orthorhombic Ca2Au2Bi (space group Cmmm, no. 65) / r2SCAN+rVV10 / electronic DOS at the Fermi energy 0.24 per eV per atom
monoclinic Ra2Eu(BO3)2 (space group C2/m, no. 12) / DFT (r2SCAN) / electronic DOS at the Fermi energy 0.044 per eV per atom
tetragonal Pd12AuSn3 (space group P4/mmm, no. 123) / DFT (r2SCAN) / electronic DOS at the Fermi energy 0.75 per eV per atom
tetragonal Ca2Au7Zn (space group P-4m2, no. 115) / DFT (r2SCAN) / electronic DOS at the Fermi energy 0.39 per eV per atom
orthorhombic NbPdPt6 (space group Fmmm, no. 69) / DFT (r2SCAN) / electronic DOS at the Fermi energy 0.64 per eV per atom
orthorhombic La12Al5Sn (space group Immm, no. 71) / DFT (r2SCAN) / electronic DOS at the Fermi energy 0.86 per eV per atom
orthorhombic SrMg5Cu2 (space group Immm, no. 71) / DFT (r2SCAN) / electronic DOS at the Fermi energy 0.51 per eV per atom
monoclinic Y2AuZn2 (space group C2/m, no. 12) / DFT (r2SCAN) / electronic DOS at the Fermi energy 0.79 per eV per atom
Y5Si4 (space group P41212) / DFT (r2SCAN) / electronic DOS at the Fermi energy 0.79 per eV per atom
orthorhombic ordered PtIn0.5Ga1.5 (space group Pmc2_1, no. 26) / DFT (r2SCAN) / electronic DOS at the Fermi energy 0.33 per eV per atom
triclinic Ag4Au7Ga (space group P-1, no. 2) / DFT (r2SCAN) / electronic DOS at the Fermi energy 0.24 per eV per atom
tetragonal CoPd12In3 (space group P4/mmm, no. 123) / DFT (r2SCAN) / electronic DOS at the Fermi energy 0.78 per eV per atom
orthorhombic La2Ni9Sb (space group Cmmm, no. 65) / DFT (r2SCAN) / electronic DOS at the Fermi energy 0.65 per eV per atom
monoclinic Ta2RuPt (space group C2/m, no. 12) / DFT (r2SCAN) / electronic DOS at the Fermi energy 0.69 per eV per atom
monoclinic Ba3LaO4 (space group C2/m, no. 12) / DFT (r2SCAN) / electronic DOS at the Fermi energy 0.23 per eV per atom
orthorhombic NiSnSe (space group Pca2_1, no. 29) / DFT (r2SCAN) / electronic DOS at the Fermi energy 0.12 per eV per atom
Ti3VGa2 (space group Cmmm) / DFT (r2SCAN) / electronic DOS at the Fermi energy 0.69 per eV per atom
orthorhombic MnAuGa (space group Immm, no. 71) / DFT (r2SCAN) / electronic DOS at the Fermi energy 0.25 per eV per atom
Fe3Co5 (space group Cmmm) / DFT (r2SCAN) / electronic DOS at the Fermi energy 0.68 per eV per atom
Ba5PdI4 (space group C2/m) / r2SCAN+rVV10 / electronic DOS at the Fermi energy 0.37 per eV per atom
tetragonal CeIr2Ge2 (space group P4/nmm, no. 129) / DFT (r2SCAN) / electronic DOS at the Fermi energy 0.68 per eV per atom
tetragonal MnNi2Pt (space group I-4m2, no. 119) / DFT (r2SCAN) / electronic DOS at the Fermi energy 1.16 per eV per atom
AuCu3-type LaBi3 / r2SCAN+rVV10 / electronic DOS at the Fermi energy 0.54 per eV per atom
tetragonal SrMgRh2Ge2 (space group P4mm, no. 99) / DFT (r2SCAN) / electronic DOS at the Fermi energy 0.38 per eV per atom